{"formula": "Ru2Al3", "sg": "I4/mmm, #139", "case": "point defect Ar_i, minimum-energy Ar site, neighbors: 2 Al and 4 Ru, with Al dislodged from host lattice sites", "xc": "DFT (r2SCAN)", "minimum Ar-Al distance [angstrom]": 2.25, "minimum Ar-Ru distance [angstrom]": 2.34, "Ar–vacancy distance (vacancy on the nearest ideal Al site) [angstrom]": 1.54}